First-principles data

hybrid DFT (HSE06) predicts that LiZn3SbSe2 [Imm2] has a volume of 22.6 Å³ per atom.
DFT (r2SCAN) predicts that BaReH9 [P63/mmc] has an energy of formation of -0.35 eV per atom.
DFT (r2SCAN) predicts that Sc5S6 [C2/m] has a net moment of 0.00 μB per atom.
Experiment gives RuO2 (P42/mnm) a density of 6.97 g/cm³ (tetragonal, relative density) and a cohesive energy of 5.02 eV per atom (heats of formation). DFT (r2SCAN) gives RuO2 [P42/mnm] a density of 7.03 g/cm³, an energy above competing phases of -208 meV/atom, a cohesive energy of 5.19 eV/atom and a states at Fermi level of 0.38 per eV per atom.
DFT (r2SCAN) predicts that Zr2Ru2SbTe [P-4m2] has a density of 8.41 g/cm³, an energy above competing phases of 52 meV/atom, a cohesive energy of 5.54 eV/atom and a states at Fermi level of 0.99 per eV per atom.
DFT (r2SCAN) gives BiScO3 [R3c] a static permittivity of 35.4.
PBEsol with the coupling to phonons predicts that Th2PoTe [Fm-3m] has a Sommerfeld coefficient γ of 4.90 mJ/(mol K²).
r²SCAN+rVV10 predicts that Cs4SnSiP4 [C2] has an energy of formation of -0.57 eV per atom.